Calculated properties

Compound, Case, Method, Remark, Δφbn (positive if EWF rises) [eV]
vacant O site in a stack of non-crystalline SiO2 between TiN(001) contacts with 1.7×10¹⁴ more O atoms per cm², "interface #1, 2.0 Å from the electrode's outermost atomic layer, first shell of 2 Si and 1 Ti, 8.6×10¹³/cm²", LAK, one site in one model; only its sign was checked against measurements, 0.03
C_O in the TiN(001)/a-HfO2/TiN(001) stack with 5.2 excess O per nm², "electrode plane in contact with the oxide, interface 1, first shell of 1 Hf + 1 Ti, defect coverage 8.6×10¹³ cm⁻²", GGA-PBEsol, one site in one model; the defect moves or rebonds away from this site; includes a wider rearrangement of the stack; only its sign was checked against measurements, -0.12